ordered Cd0.25Zn0.75S (space group P3m1) by revPBE+D3(BJ) → hole mass (harmonic mean over directions) 0.508 m_e
MnSnO4 (space group Cmmm) by revPBE → calculated band gap 0.2 eV
Ta3Nb5N8 (space group P3m1), -0.8% biaxial strain in the (0001) plane by GGA-PBE → density of states within about 0.4 eV of the Fermi level 0.101 states/eV per atom
SnBi (space group I-4m2), +2.4% biaxial strain in the (100) plane by GGA-PBE (remark: without LO-TO splitting) → highest zone-center phonon 81 cm⁻¹